{"compound": "2H-MoS2", "space_group": "P63/mmc", "system": "interstitial Ag", "method": "HSE06 hybrid DFT", "distance from the Ag atom to its nearest neighbour, S (charge +1) [Å]": 2.54, "distance from the Ag atom to its nearest neighbour, S (charge 0) [Å]": 2.53}
{"compound": "wurtzite cadmium monosulfide", "space_group": "P63mc, no. 186", "system": "Ag dopant on a Cd site", "method": "HSE06 hybrid DFT", "remark": "this charge state isn't settled", "distance from the Ag atom to its nearest neighbour, S (charge +1) [Å]": 2.39, "displacement of the Ag atom from the lattice site (charge +1) [Å]": 0.82}